DFT results

Task: estimate the r2SCAN+rVV10 with HSE06 band edges result for Au vacancy in K3Au3Sb2 (R-3m).
Answer: ZPL (h⁺ capture at q = -1) 0.71 eV, Franck–Condon relaxation energy on hole trapping by the -1 charge state 0.15 eV, avg. phonon energy (h⁺ capture at q = -1) 10 meV, lower-bound Huang-Rhys factor for capture of a hole by the defect with charge -1 14.7, classical barrier for nonradiative hole capture in charge state -1 0.52 eV and emission peak energy for radiative hole capture in charge state -1 0.56 eV

Q: What does r2SCAN+rVV10 with HSE06 band edges give for oxygen on the chlorine site (O_Cl) in Re3TlSe4Cl2 (P-1) (Wyckoff 2i, x = 0.08, y = 0.92, z = 0.24, growth conditions giving the defect its lowest formation energy) (remark: further charges may be stable)?
A: The E_form at the VBM (q = -1) is 2.12 eV.

Q: What does HSE06 give for interstitial H in CdGeAsP (Cc)?
A: The transition level ε(0/+1) measured from the VBM is 1.03 eV and the transition level ε(0/+1) measured down from the CBM is 0.00 eV.

Q: What does HSE06 give for the (101) surface plane of AlIn3Sb4 (I-42m) (top layer In, then Sb, from the bulk band edges)?
A: The ionization potential is 4.95 eV.